Computed values

When Co2TcO6 [P-31m] is calculated with r2SCAN meta-GGA, the mass per unit volume is 6.37 g/cm3, the energy relative to competing phases is 50 meV per atom, the energy of cohesion is 5.01 eV per atom and the N(EF) is 0.36 per eV per atom.